| crystal | space group | system | functional | remark | result |
|---|---|---|---|---|---|
| amorphous carbon-doped silicon oxide (SiCOH) with a methyl/Si molar ratio of unity (represented by Si₂₂C₂₂O₃₃H₆₆) | - | one NH3 molecule, site of lowest insertion energy in one supercell, nearest atom of the unperturbed glass 2.51 Å from its center, tightest contact H–O 2.35 Å, thermal motion neglected | r²SCAN+rVV10 | the glass is a bond-switching model | Bader charge q_mol of the molecule 0.02 e; greatest distance between bonded atoms of the molecule 1.020 Å; maximum host-atom displacement 0.23 Å; deformation energy of the glass 0.02 eV |
| adsorbate-free Ru(0001) | - | C atom (in C2H6N; bonded to 3 H and N; one of 2 alike) of the adsorbed product of the step SiMe3* → SiMe2* + Me* (earlier: SiMe3(NMe2) dissociates at its bond to NMe2), at a coverage of 0.99/nm² | RPBE ΔSCF on r²SCAN+rVV10 geometries | not checked against measurements; the product may have lower forms | C 1s core-level shift vs. C bound to 3 H and N in gas-phase DMATMS after adding the work function of the adsorbate-free surface -1.00 eV |
| a-InGaZnO₄ model prepared by cooling at 270 K/ps | - | O atom (neighbours Zn at 1.97 Å (which has 4 O), In at 2.18 Å (6 O), In at 2.21 Å (5 O), In at 2.27 Å (4 O); 2.56 Å from the defect) at an O vacancy holding one H (charge 0; as H on metal; the missing O was bonded to 2 In and 1 Ga; nearest metals In at 2.0 Å, Zn at 2.2 Å, Zn at 2.6 Å, Zn at 2.7 Å and Ga at 2.9 Å) | HSE06 on r²SCAN geometries | a learned potential made the glass; it may ionize in a larger cell | N_s↑ − N_s↓ in the atom's PAW sphere 0.016 electrons; α minus β p-electron population in the atom's PAW sphere 0.071 electrons |
| the reaction NH2N* → NH2* + N* on Mo(111) | - | - | harmonic transition-state theory on optB88-vdW//rev-vdW-DF2 | the same calculation in rev-vdW-DF2 missed its lab check on barriers; a lower minimum than the products' lies just after the saddle | log10(k_rev/s⁻¹) at 300 °C, per site at unit coverages -7.7 |
| gas-phase reaction Zn(NMe2)2 + HF → ZnF(NMe2) + HNMe2 | - | - | CCSD(T)//PBE0-D3(BJ) | not checked against measurements | ΔrH(298 K) -45.6 kJ mol⁻¹ |
| gas-phase dissociative ionization e⁻ + Co(C2Me2)(CO)(NO) → Co(C2Me2)(CO) + NO⁺ + 2 e⁻ | - | C2Me2: 2-butyne | B2GP-PLYP-D3(BJ)//ωB97X-D3(BJ) | not checked against measurements; spin-contaminated; an electronic state is unsure | thermodynamic threshold energy at 0 K 11.69 eV |
| clean platinum (111) surface | - | reaction MoCp2H2 → MoH(C5H5)2* + H* (MoCp2H2 = bis(cyclopentadienyl)dihydridomolybdenum), 1.07 nm² supercell | r²SCAN+rVV10 | this method missed its lab check on barriers; its electronic state is in doubt; the adsorbed molecule has a nearly broken bond | ΔE‡ (from the adsorbed state) 1.04 eV |
| isolated neutral S–Ca diatomic system | - | lowest-energy electronic solution found, vs. two non-interacting atoms | scalar-relativistic ωB97M-V | not checked against measurements | pair potential V(r) at r = 1 Å 81.51 eV; pair potential V(r) at r = 1.1 Å 52.00 eV; pair potential V(r) at r = 1.2 Å 34.05 eV; pair potential V(r) at r = 1.3 Å 23.12 eV; pair potential V(r) at r = 1.4 Å 15.71 eV; pair potential V(r) at r = 1.5 Å 10.19 eV |
| gas-phase dissociative electron attachment e⁻ + MoO(OEt) → Mo(OEt) + O⁻ | - | - | CCSD(T)//ωB97X-D3(BJ) | not checked against measurements; some of this molecule's thresholds have a large triples correction | thermodynamic threshold energy at 0 K 5.51 eV |
| InP(100)-(2×2), ending in P dimers with one H each | - | etch step *PH + HI(g) → I (on 1 P) + *PH-H (HI splitting its H-I bond), 1.39 nm² surface cell | r²SCAN+rVV10 | not checked against measurements; a lower path may exist | ΔE‡ relative to the adsorbed state 0.95 eV; E_TS relative to the separated reactants 0.60 eV; barrier height for the reverse reaction 0.06 eV |
| HF on (2×2)-reconstructed GaAs(100) with one H per surface As dimer | - | undissociated, 0.78 molecules/nm² | ωB97M-V//r²SCAN+rVV10 | not checked against measurements | adsorption energy (negative if bound) -0.29 eV |
| monoclinic HfO2 | P21/c | Se on O's site, on the O site with 3 Hf neighbours at a mean 2.08 Å, net spin 1 μB at charge +1 and 0 μB at charge 0 | DD-r²SCAN | it has rearranged away from the named sites; one charge is never the lowest (negative U) | mass-weighted displacement ΔQ between charge states +1 and 0 3.27 amu^½ Å; max. atomic displacement, +1/0 0.26 Å |
| α-Al2O3 | R-3c | Ge on Al's site next to interstitial H, charge +1, spin 1/2, about C1 symmetry, nucleus: Al with 6 O at 1.83 to 1.99 Å, 3.45 Å from the atom with the most spin | r²SCAN on HSE06 geometries | this charge is never the stable one; the isotropic part lacks core polarization | ²⁷Al isotropic hyperfine coupling constant 12.9 MHz; axial part b of the aluminum-27 hyperfine interaction (A∥ = A_iso + 2b) 1.37 MHz |
| reaction TiF* + H* → Ti* + HF* on Si-terminated C54-TiSi2(111) | - | - | rev-vdW-DF2 | this method puts whole depositions too far uphill | reaction energy for separately adsorbed reactants and products 2.20 eV |
| amorphous InGaO_x (In/Ga = 1/1) | - | O vacancy (charge +1; the missing O was bonded to 2 In and 1 Ga; nearest metals In at 2.0 Å, Ga at 3.1 Å, In at 3.1 Å, Ga at 3.2 Å and Ga at 3.2 Å) | HSE06 hybrid DFT | not checked against measurements; a learned potential made the glass | energy of charge state q minus the mean energy of states q−1 and q+1 (q is never stable when positive) 0.21 eV |
| H_i in a-In-Ga-O (In:Ga = 1:5) | - | mean across samples | HSE06 (relaxed in HSE06) + transition-state theory with r²SCAN prefactors | a learned potential made the glass; the activation energy is too high, to judge by measurements | log10 defect diffusivity (cm²/s), 100 °C, E_F at conduction band minimum, trapping at q = -1 -19.7; log10 defect diffusivity (cm²/s), 200 °C, E_F at conduction band minimum, trapping at q = -1 -15.8; log10 defect diffusivity (cm²/s), 300 °C, E_F at conduction band minimum, trapping at q = -1 -13.2; log10 defect diffusivity (cm²/s), 400 °C, E_F at conduction band minimum, trapping at q = -1 -11.5 |
| amorphous multicomponent oxide with In, Ga and Zn cations in a mole ratio of 1:1:4 | - | O atom (bonded to 3 Zn; 3.17 Å from the defect) at an O vacancy (charge +2; the missing O was bonded to 1 In and 3 Zn; nearest metals Zn at 1.9 Å, Zn at 2.1 Å, In at 2.2 Å, Zn at 2.5 Å and Zn at 3.6 Å) | r2SCAN meta-GGA | such values missed their lab check; a learned potential made the glass | ¹⁷O NMR quadrupolar coupling parameter C_Q 5.05 MHz; EFG tensor asymmetry 0.28 |
| cross-layer V_Se–C_Se complex in freestanding single-layer 2H-WSe₂ | - | - | dielectric-dependent range-separated hybrid r²SCAN | a charge is only barely stable | thermodynamically stable charge state with the Fermi level at mid-gap 0.00 e; maximum stable defect charge q_max 1 e; most negative stable charge state -1 e |
| amorphous GaZnO_x (Ga/Zn = 5/1) | - | Ga atom (bonded to 4 O and 1 H; to 5 O without the defect; 1.73 Å from the defect) at an O vacancy holding two H (charge 0; as two H on metals; the missing O was bonded to 3 Ga; nearest metals Ga at 1.6 Å, Ga at 2.0 Å, Ga at 2.1 Å, Ga at 3.5 Å and Ga at 3.5 Å) | r2SCAN meta-GGA | not checked against measurements; a learned potential made the glass; with the core hole its sign may differ | initial-state Ga 1s core-level shift (CLS) from the mean Ga binding energy in the defect-free film 0.46 eV; change in the atom's initial-state Ga 1s binding energy on introducing the defect -0.06 eV |
| cubic yttria | - | vacancy on the Y sublattice, q = 0, S = 1/2, 6-fold coordinated Y site with a mean O–Y distance of 2.28 Å, approximate C2 symmetry | HSE06 hybrid DFT | - | net unpaired spin on all oxygen atoms combined 1.00 electrons; net unpaired spin on all yttrium atoms combined 0.00 electrons |
| Al at the Σ5 (001) twist grain boundary in fcc Ir | - | areal solute density 1/0.74 nm⁻² | r2SCAN meta-GGA | not checked against measurements | solute segregation energy at the fracture surface, lowest-energy site of both surfaces, relative to a substitutional site in bulk Ir (negative means attraction to the surface) -0.57 eV |
| wurtzite Ga0.75Sc0.25N with In on 8.33% of the cation sites | - | stress-free, one quasi-random Ga32Sc12In4N48 cell, single domain | DFT (PBEsol) | not checked against measurements | e33 1.48 C m⁻²; e31 -0.51 C m⁻²; e15 -0.28 C m⁻²; effective e31 of a clamped film -1.20 C m⁻² |
| an isolated pair of neutral V and Fe atoms | - | lowest electronic state found, relative to the separate atoms | scalar-relativistic r²SCAN | not checked against measurements; r2SCAN's free V atom has a configuration that isn't the lowest in CCSD(T) | pair potential V(r) at r = 1.4 Å 0.994 eV; pair potential V(r) at r = 1.5 Å -0.783 eV; pair potential V(r) at r = 1.6 Å -1.510 eV |
| (101) surface of α-cristobalite SiO₂ with a single-silanol density of 4.9 nm⁻² | - | ordered monolayer of the silanetriol C11H26O3Si (O-H* + R-Si(OH)3 → O-Si(OH)2R* + H2O, R = undecyl), packing density 4.9 molecules/nm², 2 per supercell | BEEF-vdW on rev-vdW-DF2 geometries | not checked against measurements; the silanes aren't cross-linked | grafting energy per molecule from the vapour onto the ungrafted surface (favourable when negative) -1.10 eV |